Relaxed structures from a DFT study of F on O's site next to interstitial H in Al2O3 (C2/m); on the O site with 3 Al at a mean 1.83 Å

They can include metastable forms, forms that only their symmetry keeps from distorting, and reference structures, such as a clean host or a free molecule. Many lattices were held, and may come from another functional. Learned potentials proposed many of the starting structures, and made any amorphous part.

A supercell with the defect (76 Al, 1 F, 1 H and 113 O atoms, charge +1, net moment 1 μB), relaxed in HSE06:
191
Lattice="1.3533 11.64 -5.4554 -10.4556 5.82 -5.4297 3.1978 7.275 10.8979" pbc="T T T"
Al -8.446 14.556 -9.271
Al -8.436 17.463 -9.277
O -8.048 11.644 -7.563
O -8.047 14.555 -7.566
O -8.038 17.472 -7.57
Al -5.224 16.01 -7.053
Al -5.219 13.097 -7.047
O -4.282 11.642 -6.766
O -4.283 14.557 -6.761
Al -2.45 14.53 -6.468
Al -8.343 10.187 -6.426
Al -8.343 13.101 -6.428
Al -8.346 16.015 -6.434
O -6.513 10.188 -5.798
O -0.605 11.64 -5.824
O -6.513 13.1 -5.805
O -6.517 16.008 -5.809
O -6.515 18.923 -5.808
O -8.502 8.736 -5.064
O -2.593 10.187 -5.089
O -8.5 11.644 -5.067
O -2.588 13.103 -5.089
O -8.506 14.547 -5.068
O -2.565 16.024 -5.054
Al -0.76 10.183 -4.469
Al -0.76 13.066 -4.458
Al -6.675 20.378 -4.451
Al -6.664 5.823 -4.442
Al -6.665 8.733 -4.44
Al -6.662 11.642 -4.44
Al -6.669 14.552 -4.444
Al -6.678 17.462 -4.449
O -4.82 8.73 -4.113
O 1.079 10.191 -4.136
O -4.82 11.646 -4.127
O 1.08 13.098 -4.14
O -4.819 14.553 -4.123
O -4.827 17.455 -4.125
Al -3.884 7.276 -3.828
Al -3.886 10.19 -3.845
Al -3.883 13.097 -3.839
Al -3.891 16.002 -3.827
O -6.974 4.369 -3.304
O -6.978 7.278 -3.306
O -1.071 8.731 -3.338
O -6.971 10.187 -3.304
O -1.075 11.636 -3.323
O -6.969 13.098 -3.308
O -1.056 14.556 -3.343
O -6.976 16.009 -3.313
O -6.973 18.919 -3.313
O -6.974 21.824 -3.309
O -3.483 4.368 -2.113
O -3.487 7.275 -2.11
O -3.485 10.2 -2.138
O -3.476 13.106 -2.132
O -3.46 16.03 -2.122
O -3.498 18.905 -2.136
Al -0.64 8.747 -1.65
Al -0.659 5.822 -1.621
Al -6.58 7.278 -1.603
Al -6.572 10.191 -1.598
Al -0.667 11.656 -1.617
Al -6.559 13.101 -1.604
Al -0.675 14.574 -1.623
Al -6.584 16.005 -1.605
Al -6.586 18.917 -1.604
Al -6.57 21.823 -1.604
Al -0.68 17.534 -1.485
O 0.262 4.365 -1.317
O -5.639 5.826 -1.297
O 0.26 7.282 -1.316
O -5.635 8.729 -1.305
O 0.272 10.202 -1.333
O -5.63 11.643 -1.313
O 0.259 13.117 -1.333
O -5.627 14.561 -1.321
O 0.24 16.053 -1.348
O -5.641 17.463 -1.319
O -5.632 20.363 -1.318
Al -3.804 5.817 -0.985
Al -3.802 8.76 -1.022
Al -3.793 11.653 -0.997
Al 2.102 13.105 -1.004
Al -3.789 14.55 -0.987
Al -3.834 17.427 -0.929
Al -3.812 20.407 -0.942
O -1.952 2.897 -0.399
O -1.952 8.75 -0.418
O -7.863 10.186 -0.351
O -1.96 11.647 -0.368
O -7.85 13.096 -0.352
O -1.962 14.56 -0.363
O -1.943 5.827 -0.327
O -1.991 17.438 -0.298
O -3.911 7.253 0.413
O -3.941 10.181 0.365
O 1.953 11.649 0.357
O -3.946 13.1 0.369
O 1.946 14.561 0.355
O -3.963 16 0.384
O -3.961 18.917 0.374
O -3.954 21.829 0.381
Al -2.07 4.26 0.885
Al -2.061 7.392 0.854
Al -2.106 10.231 0.988
Al -8.011 11.638 1.014
Al -2.113 13.107 1
Al -2.12 16.003 1.031
Al -2.128 18.92 1.037
O -0.282 4.372 1.323
O -0.291 7.264 1.335
O -6.176 8.74 1.331
O -0.268 10.189 1.308
O -6.168 11.64 1.336
O -0.274 13.098 1.319
O -6.178 14.547 1.334
O -0.272 16.011 1.322
O -6.181 17.461 1.334
O -0.276 18.907 1.312
O -6.18 20.374 1.333
Al 0.665 2.91 1.612
Al 0.679 5.818 1.612
Al -5.274 7.279 1.579
Al 0.664 8.734 1.613
Al -5.23 10.19 1.624
Al 0.664 11.645 1.61
Al -5.236 13.097 1.623
Al 0.66 14.552 1.611
Al -5.255 16.003 1.634
Al 0.674 17.459 1.613
Al -5.254 18.918 1.631
O -2.385 8.743 2.081
O -2.427 11.65 2.135
O -2.426 14.551 2.144
O -2.429 20.378 2.146
F -2.37 5.731 2.152
O -2.442 17.463 2.161
O 1.05 2.925 3.319
O 1.087 5.82 3.312
O 1.089 8.734 3.309
O -4.83 10.176 3.334
O 1.058 11.637 3.317
O -4.831 13.096 3.329
O 1.062 14.545 3.317
O -4.848 16.007 3.337
O 1.07 17.457 3.317
O 1.062 20.362 3.305
H -3.416 7.195 3.397
Al -2.042 8.691 3.82
Al -2.021 11.626 3.845
Al -2.021 14.544 3.852
Al -2.019 17.459 3.86
O -1.017 7.287 4.132
O -1.101 10.157 4.118
O -6.984 11.635 4.141
O -1.091 13.085 4.136
O -6.984 14.541 4.141
O -1.086 16.002 4.135
Al 0.747 10.179 4.45
Al 0.758 18.908 4.445
Al 0.754 4.379 4.454
Al 0.8 7.281 4.45
Al -5.142 11.649 4.465
Al 0.748 13.091 4.453
Al -5.143 14.548 4.47
Al 0.757 16 4.451
O -3.324 8.737 5.107
O 2.59 10.188 5.075
O -3.314 11.639 5.096
O 2.586 13.094 5.078
O -3.314 14.553 5.097
O 2.592 16.001 5.07
O 0.61 5.818 5.814
O 0.613 8.73 5.813
O 0.598 11.637 5.816
O -5.299 13.096 5.829
O 0.602 14.548 5.817
Al 2.439 8.729 6.438
Al 2.432 11.639 6.432
Al 2.433 14.548 6.43
Al -3.461 10.192 6.46
O -1.621 10.186 6.783
O -1.623 13.097 6.79
Al -0.689 8.725 7.049
Al -0.687 11.641 7.07
O 2.129 7.272 7.575
O 2.13 10.185 7.568
O 2.124 13.095 7.578
Al 2.535 7.268 9.28
Al 2.554 10.175 9.26
